DFT results

Formula & Space group & Case & Functional & Remark & Result \\
\hline
gas-phase dissociative electron attachment e⁻ + GaMeI → GaMe + I⁻ & - & - & PBE0-D3(BJ)//ωB97X-D3(BJ) & not checked against measurements & thermochemical threshold energy at 0 K -1.10 eV \\
amorphous InGaZnO4 & - & Ga atom (bonded to 4 O; 3.28 Å from the defect) at an O vacancy holding one H (charge -1; as H on metal; the missing O was bonded to 3 In and 1 Ga; nearest metals Ga at 1.5 Å, Zn at 1.9 Å, Ga at 2.2 Å, Zn at 3.2 Å and Ga at 3.3 Å) & HSE06 on r2SCAN geometries & such values missed their lab check; a learned potential made the glass; metals trap two of the electrons, and in HSE06 such forms are almost never as stable as charge +1 & quadrupole coupling C_Q of ⁷¹Ga 11.9 MHz \\
coplanar F_Se–V_Se defect pair in 2D 2H-WSe$_{2}$ (free-standing monolayer) & - & - & rev-vdW-DF2 & such values missed their lab check & transition level above valence band (-1/-2) 2.18 eV; transition level below conduction band (-1/-2) -0.58 eV; transition level relative to the vacuum level (-1/-2) -3.13 eV \\
bare Ru(0001) & - & reaction MoO2Cl2 → MoO2Cl* + Cl* at a full inhibitor layer of acetic acid (bound by AcOH → C2H3O2* + ½ H2; 7.6 per nm²), 1.57 nm² cell & optB88-vdW//r2SCAN+rVV10 & not checked against measurements; the inhibitors move aside, over an unknown barrier & transition-state energy (relative to the separated reactants) 0.82 eV; reaction energy (from the separated reactants to the adsorbed products) 0.19 eV \\
Pca2₁ HfO$_{2}$:N (3.12% anion-site substitution, 1.56% of O sites vacant for charge compensation) & - & Hf$_{32}$O$_{61}$N$_{2}$ supercell, +2% biaxial strain in the (001) film plane, monodomain, long axis in direction 1 and fluorite-referenced polarization in direction 3 & DFT (r2SCAN) & not checked against measurements & elastic constant C11 252 GPa; elastic constant C22 379 GPa; elastic constant C33 379 GPa; elastic constant C23 113 GPa; elastic constant C13 69 GPa; elastic constant C12 76 GPa \\
gaseous RhCl2 & - & name: rhodium dichloride & CCSD(T)//ωB97X-D3(BJ) & not checked against measurements; a ground state's spin is unsure & adiabatic ionization energy 10.12 eV \\
the gas-phase dissociative ionization e⁻ + CHClBr2 → CHClBr + Br⁺ + 2 e⁻ & - & - & r2SCAN-D4//ωB97X-D3(BJ) & - & thermochemical threshold energy at 0 K 14.19 eV \\
adsorbed AlI on NiAl(110) (mixed Al/Ni termination, O precoverage 10.7 nm⁻²) & - & simulation cell of 0.94 nm² in the surface plane & RPBE//rev-vdW-DF2 & the same calculation in rev-vdW-DF2 missed its lab check on clean surfaces; the surface itself rearranges & adsorption energy (negative if bound) -3.42 eV; change in adsorption energy from the clean surface (positive if weaker) -1.37 eV \\
freestanding HfO$_{2}$ membrane with (100) faces and 6 cation layers, derived from the monoclinic P21/c polymorph & - & bare slab, in-plane cell relaxed, areas from the unrelaxed cell & r2SCAN+rVV10 & not checked against measurements & lower principal in-plane strain from the bulk's lattice (positive if tensile) -0.44 %; higher principal in-plane strain from the bulk's lattice (positive if tensile) 0.33 %; energy gained by relaxing the in-plane lattice 0.6 meV per cation \\
α-cristobalite SiO2(101) with 4.9 single silanols per nm² & - & reaction O-SiMe3* + SiH2(NEt2)2 → O-SiH2(NEt2)* + SiMe3(NEt2) (inhibitor's displacement; following O-H* + SiMe3(NMe2) → O-SiMe3* + HNMe2; the grafted Si is bonded to one O of the surface), 1.63 nm² cell & RPBE//r2SCAN+rVV10 & not checked against measurements & adsorption energy before reaction (negative if bound) 0.49 eV; reaction energy (from the separated reactants to the separated products) 0.19 eV; reaction energy (from the separated reactants to the adsorbed products, before desorption) 0.54 eV; desorption energy of the gaseous product -0.34 eV \\
zinc-blende GaAs & F-43m & gallium-site zinc, net charge -1 per defect, number density 1 x 10^20/cm^3, scattering by free charge carriers excluded & r2SCAN + T-matrix and Boltzmann transport & this method missed its lab check on dopants that give free carriers; the defect's scattering is probably a little low; the change in the bonds probably reaches beyond the atoms calculated & lattice thermal conductivity at 200 K 60.0 W/(m K); lattice thermal conductivity at 400 K 28.2 W/(m K); lattice thermal conductivity at 600 K 18.0 W/(m K) \\
HCl on an a-Al$_{2}$O$_{3}$ slab with a surface density of 7.2 F per nm² & - & 0.90 intact molecules per nm² & HSE06-D3//r2SCAN+rVV10 & not checked against measurements; one small patch, and a learned potential made the glass; the surface is metastable, as it has a lower form; a bond of the surface opens & adsorption energy (negative if bound) -0.66 eV \\